LiCu3Al4O8 [C2] by r²SCAN (remark: doubtful: it includes the strain energy of another functional's geometry) => ΔE_f -2.4 eV/atom